Within DFT-LDA, Y2CH2 (I-4m2, no. 119) is found to have an electron effective mass m* of 1.68 m0.
KScHf2O6 (Pmm2, no. 25) (in the unit cell of KScTi2O6) was studied in LAK, where its electron effective mass m* equals 0.91 m0.
YTaO4 (I-4m2, no. 119) (in the unit cell of ScTaO4) was studied in WC (remark: doubtful), where its electron effective mass m* equals 0.44 m0.
Within GGA-PBEsol, Rb2CO3 (P6_3/mcm, no. 193) is found to have an electron effective mass m* of 0.49 m0.
Within GGA-PBE, InGa3Se3S (P3m1, no. 156) is found to have an electron effective mass m* of 0.12 m0.
Within GGA-PBE, HfZr3O8 (Pmm2, no. 25) is found to have an electron effective mass m* of 0.85 m0.
zircon-type ScPO4 (I41/amd) (-1% biaxial strain in the (001) plane) was studied in rSCAN (remark: doubtful), where its electron effective mass m* equals 2.36 m0.
Within GGA-PBEsol, Sr2Pb2ZrSnTi2O12 (I4mm, no. 107) ((110) plane strained biaxially by -3%, remaining dimensions unchanged) (remark: doubtful) is found to have an electron effective mass m* of 0.67 m0.
Rb2PdC2 (P-3m1, no. 164) was studied in DFT-LDA, where its electron effective mass m* equals 0.41 m0.
cubic LaAlO3 (Pm-3m, no. 221) ([001], [110] shear strain component = +3.38%) was studied in r2SCAN meta-GGA, where its electron effective mass m* equals 0.55 m0.
In5AlP6 (P-4m2, no. 115) (-2.4% axial strain in the [001] direction) was studied in WC, where its electron effective mass m* equals 0.07 m0.
Within r2SCAN meta-GGA, Cs2ClI (R-3m) is found to have an electron effective mass m* of 0.39 m0.